WMo$_{3}$ in Pm$\bar{3}$n
functional: DFT (r2SCAN)
rigidity modulus: 113 GPa
elastic modulus (E): 299 GPa